Calculated properties

Crystal & Symmetry & Theory & ΔE$_f$ [eV per atom] \\
\hline
tetragonal CoNi$_3$ & P4/nmm, no. 129 & PET-OMat-S (machine-learned potential) & 0.00 \\